When Nb4V2Si3C3 (C2/c) is calculated with r2SCAN, the net magnetic moment is 0.0 μB per atom.